DFT results

Compound, Space group, Theory, Average Ag Bader charge [e], Average S Bader charge [e], Average I Bader charge [e], Average O Bader charge [e]
AgS₂IO₈, C2/m, r2SCAN+rVV10, 0.80, 4.00, 1.74, -1.32